Computed values

Within PBEsol, GaBe3Ni4 in Im-3m, no. 229 is found to have a magnetization M of 0.00 μ_B/atom.
Within r2SCANh, NF3·HF in Cm, no. 8 is found to have a magnetization M of 0.00 μ_B/atom.
Within r2SCAN, Nd6WO12 in R-3 (remark: 4f moments left out) is found to have a magnetization M of 0.00 μ_B/atom.
Mg2TeS in I-42d, no. 122 was studied in r2SCAN+rVV10, where its magnetization M equals 0.00 μ_B/atom.
Within HSE06, Ba2LiNaB2S6 in P21/c, no. 14 is found to have a magnetization M of 0.00 μ_B/atom.
Within r2SCAN, GaAlS2 in C2/c is found to have a magnetization M of 0.00 μ_B/atom.
LiSiB6 in Cmce, no. 64 was studied in r2SCAN+rVV10, where its magnetization M equals 0.00 μ_B/atom.
BiCu2Cs4P in Amm2, no. 38 was studied in r2SCAN, where its magnetization M equals 0.00 μ_B/atom.
Mn2GeO6 in P42/mnm, no. 136 was studied in r2SCAN+U, where its magnetization M equals 0.00 μ_B/atom.
Pt2ThB2C in I4/mmm, no. 139 was studied in r2SCAN, where its magnetization M equals 0.00 μ_B/atom.
Ti3Nb2B2 in Cmmm was studied in r2SCAN, where its magnetization M equals 0.00 μ_B/atom.
Within HSEsol, cubic barium zirconate in Pm-3m, no. 221 is found to have a magnetization M of 0.00 μ_B/atom.
Within r2SCAN, Rb2TeO3 in P-3 is found to have a magnetization M of 0.00 μ_B/atom.
Within r2SCAN, Bi2PbS4 in R-3m, no. 166 is found to have a magnetization M of 0.00 μ_B/atom.
Au3Zn2CuSi2Te8 in P2, no. 3 was studied in HSE06, where its magnetization M equals 0.00 μ_B/atom.
Within r2SCAN, molybdenum dinitride (MoN2) in P63/mmc, no. 194 is found to have a magnetization M of 0.00 μ_B/atom.
Within r2SCAN, 1T-titanium ditelluride is found to have a magnetization M of 0.00 μ_B/atom.
Within r2SCAN, Hf3GeN in Cmcm, no. 63 is found to have a magnetization M of 0.00 μ_B/atom.
Within r2SCAN+D4, Ir3HfTe2 in P-3m1, no. 164 is found to have a magnetization M of 0.00 μ_B/atom.
Within r2SCAN+rVV10, K3NaSn4S6 in Cm is found to have a magnetization M of 0.00 μ_B/atom.
Within r2SCAN, Zn14Ta13S15 in P-4m2 is found to have a magnetization M of 0.00 μ_B/atom.
Within HSEsol, ZnCdP4 in C2, no. 5 is found to have a magnetization M of 0.00 μ_B/atom.
AlSi4C4N in Pmn21 was studied in r2SCAN, where its magnetization M equals 0.00 μ_B/atom.
Within HSE06, LiTa3O8 in C2/c is found to have a magnetization M of 0.00 μ_B/atom.
Within r2SCAN+D4, lithium hexafluorogallate (Li3GaF6) in P21/c, no. 14 is found to have a magnetization M of 0.00 μ_B/atom.
Mg3ZnTi4O12 in R3 was studied in r2SCAN, where its magnetization M equals 0.00 μ_B/atom.
Within r2SCAN, Be2Au2Cu4Te3 in P-4m2, no. 115 is found to have a magnetization M of 0.00 μ_B/atom.
Within r2SCAN, KNa3(N3)4 in P422 is found to have a magnetization M of 0.00 μ_B/atom.
Within r2SCAN+U, HfNiLi2O4 in P2/c, no. 13 is found to have a magnetization M of 0.00 μ_B/atom.
NiTiB2O6 in R-3, no. 148 was studied in r2SCAN+U, where its magnetization M equals 0.00 μ_B/atom.
cubic perovskite strontium germanate was studied in r2SCAN+rVV10, where its magnetization M equals 0.00 μ_B/atom.
Within r2SCAN, Ca4InO5 in I4/m is found to have a magnetization M of 0.00 μ_B/atom.